Calculations on non-crystalline Hf₂₀.₃Al₈.₇Sr₈.₇O₆₂.₃ with r2SCAN+rVV10 (remark: a learned potential made the glass) yield an average Al Born effective charge Z* of 2.78 e, an average Hf Born effective charge Z* of 4.61 e, an average O Born effective charge Z* of -2.26 e and an average Sr Born effective charge Z* of 2.58 e.